Calculated properties

Within GGA-PBE, Ge<sub>8</sub>TiV<sub>2</sub>W in No. 21 is found to have a density of states N(E) averaged over approximately E<sub>F</sub> ± 0.4 eV of 0.564 states/eV per atom and a formation energy referenced to the F222 phases of TiVGe<sub>4</sub> and WVGe<sub>4</sub> of -1.301 meV per atom.
Within r2SCAN+D3(BJ)-ATM, Te substituting for P in Pd3P in Pnma (1 in 8) is found to have a density of states N(E) averaged over approximately E<sub>F</sub> ± 0.4 eV of 0.357 states/eV per atom.
Within r2SCAN+rVV10+SOC, C<sub>2</sub>Zr<sub>3</sub> in No. 167 is found to have a density of states N(E) averaged over approximately E<sub>F</sub> ± 0.4 eV of 0.564 states/eV per atom.
NaMg4Sc in F-43m was studied in GGA-PBEsol, where its density of states N(E) averaged over approximately E<sub>F</sub> ± 0.4 eV equals 0.804 states/eV per atom.
Within LDA, CGe<sub>4</sub>Si<sub>3</sub> in No. 160 is found to have a density of states N(E) averaged over approximately E<sub>F</sub> ± 0.4 eV of 0.111 states/eV per atom.
HfN<sub>2</sub>Zr in No. 2 was studied in GGA-PBE, where its density of states N(E) averaged over approximately E<sub>F</sub> ± 0.4 eV equals 0.319 states/eV per atom.
Al<sub>6</sub>GeSi in No. 187 was studied in GGA-PBE, where its density of states N(E) averaged over approximately E<sub>F</sub> ± 0.4 eV equals 0.437 states/eV per atom.
Within GGA-PBEsol, C<sub>4</sub>HfNbTaV in No. 160 is found to have a density of states N(E) averaged over approximately E<sub>F</sub> ± 0.4 eV of 0.370 states/eV per atom.
Within GGA-PBEsol, Al<sub>4</sub>CoRhRu<sub>2</sub> in No. 65 is found to have a density of states N(E) averaged over approximately E<sub>F</sub> ± 0.4 eV of 0.489 states/eV per atom.
A substitutional gold impurity at the iridium site (Au<sub>Ir</sub>) in A15 Cr<sub>3</sub>Ir (12.5% Au-doped) was studied in GGA-PBEsol (remark: doubtful), where its density of states N(E) averaged over approximately E<sub>F</sub> ± 0.4 eV equals 1.425 states/eV per atom.
Within GGA-PBE, a neutral vacancy (V<sub>Al</sub>) in hexagonal close-packed Al (simulation box of 48 atoms) (remark: doubtful) is found to have a density of states N(E) averaged over approximately E<sub>F</sub> ± 0.4 eV of 0.424 states/eV per atom.
Within BLYP, a substitutional lead impurity at the antimony site (Pb<sub>Sb</sub>) in A15 SbTi<sub>3</sub> (sublattice concentration 1/8) is found to have a density of states N(E) averaged over approximately E<sub>F</sub> ± 0.4 eV of 1.474 states/eV per atom.
Within GGA-PBE, a substitutional gallium impurity at the aluminum site (Ga<sub>Al</sub>) in Al<sub>2</sub>CNTi<sub>4</sub> in No. 164 (sublattice concentration 1/8) is found to have a density of states N(E) averaged over approximately E<sub>F</sub> ± 0.4 eV of 0.434 states/eV per atom.
A neutral missing gallium atom (V<sub>Ga</sub>) (site 1 of 2) in Ga<sub>2</sub>Ge<sub>2</sub>ScZr in No. 38 (simulation box of 36 atoms) was studied in r²SCAN, where its density of states N(E) averaged over approximately E<sub>F</sub> ± 0.4 eV equals 0.404 states/eV per atom.
Within r²SCAN, a sheet of S<sub>4</sub>TaW is found to have a density of states N(E) averaged over approximately E<sub>F</sub> ± 0.4 eV of 0.374 states/eV per atom.
Within GGA-PBE, a substitutional palladium impurity at the copper site (Pd<sub>Cu</sub>) in Al<sub>4</sub>Cu<sub>2</sub>NiRu in No. 65 (12.5% Pd-doped) is found to have a density of states N(E) averaged over approximately E<sub>F</sub> ± 0.4 eV of 0.379 states/eV per atom.
Within r²SCAN, post-perovskite CaIrO<sub>3</sub> is found to have a density of states N(E) averaged over approximately E<sub>F</sub> ± 0.4 eV of 0.323 states/eV per atom and a spin polarisation in the vicinity of the Fermi level of -35.94 %.
Within GGA-PBEsol, Si substituting for P in a sheet of MnPTe3 (1 in 6) is found to have a density of states N(E) averaged over approximately E<sub>F</sub> ± 0.4 eV of 0.457 states/eV per atom, a spin polarisation in the vicinity of the Fermi level of 42.32 %, a M<sub>tot</sub> per cell of 25.22 Bohr magnetons and a largest single-site spin moment (m<sub>max</sub>) of 3.854 Bohr magnetons.
Within PW91, La<sub>6</sub>MgPb in No. 1 is found to have a density of states N(E) averaged over approximately E<sub>F</sub> ± 0.4 eV of 1.309 states/eV per atom.
CsCl-type CaHg in No. 221 was studied in r²SCAN, where its density of states N(E) averaged over approximately E<sub>F</sub> ± 0.4 eV equals 0.562 states/eV per atom.
Within GGA-PBE, a substitutional carbon impurity at the nitrogen site (C<sub>N</sub>) (site 3 of 3) in Hf<sub>4</sub>N<sub>5</sub>Zr in No. 12 (sublattice concentration 1/15) is found to have a density of states N(E) averaged over approximately E<sub>F</sub> ± 0.4 eV of 0.287 states/eV per atom.
Within LDA, a (10-10) slab of NW in No. 186 (5.1-Å-thick slab) is found to have a density of states N(E) averaged over approximately E<sub>F</sub> ± 0.4 eV of 0.789 states/eV per atom.
CuGa<sub>4</sub>Ru in No. 47 was studied in WC, where its density of states N(E) averaged over approximately E<sub>F</sub> ± 0.4 eV equals 0.374 states/eV per atom.
MnFeTi2O6 in R3 was studied in GGA-PBEsol, where its density of states N(E) averaged over approximately E<sub>F</sub> ± 0.4 eV equals 0.379 states/eV per atom, its spin polarisation in the vicinity of the Fermi level equals 73.19 % and its largest single-site spin moment (m<sub>max</sub>) equals 3.535 Bohr magnetons.
Within r²SCAN, NbS<sub>2</sub>Se<sub>2</sub>W in No. 25 (remark: doubtful) is found to have a density of states N(E) averaged over approximately E<sub>F</sub> ± 0.4 eV of 0.413 states/eV per atom.
A substitutional germanium impurity at the arsenic site (Ge<sub>As</sub>) in AsNb<sub>3</sub> in No. 223 (12.5% Ge-doped) was studied in r²SCAN, where its density of states N(E) averaged over approximately E<sub>F</sub> ± 0.4 eV equals 0.727 states/eV per atom.
TaMoSe3Te in P3m1 was studied in r2SCAN+rVV10 (remark: doubtful), where its density of states N(E) averaged over approximately E<sub>F</sub> ± 0.4 eV equals 0.406 states/eV per atom.
Within GGA-PBE, a neutral Ni vacancy (4-fold site) in Ni2P in P31m (27-atom cell) is found to have a density of states N(E) averaged over approximately E<sub>F</sub> ± 0.4 eV of 0.572 states/eV per atom.
A sheet of PdS<sub>4</sub>Se<sub>2</sub>Ta<sub>2</sub> was studied in GGA-PBE, where its density of states N(E) averaged over approximately E<sub>F</sub> ± 0.4 eV equals 0.171 states/eV per atom.
In substituting for Ge in TaTi3Si3Ge in Pmm2 (1 in 4) was studied in GGA-PBEsol, where its density of states N(E) averaged over approximately E<sub>F</sub> ± 0.4 eV equals 0.610 states/eV per atom.
Within r²SCAN, a neutral missing silicon atom (V<sub>Si</sub>) (site 9 of 9) in C<sub>2</sub>GeSi<sub>9</sub> in No. 1 (simulation box of 24 atoms) is found to have a density of states N(E) averaged over approximately E<sub>F</sub> ± 0.4 eV of 0.203 states/eV per atom.
Within LDA, CSi<sub>5</sub> in No. 12 is found to have a density of states N(E) averaged over approximately E<sub>F</sub> ± 0.4 eV of 0.112 states/eV per atom.